First-principles data

the reaction H2* + Br* → HBr* + H* on Sc/Si-terminated ScSi(010) (axes c < a < b); RPBE//rev-vdW-DF2 (remark: probably too high; no saddle, and the path may rise further); peak energy of the proposed reaction pathway with respect to the separately adsorbed reactants: 2.11 eV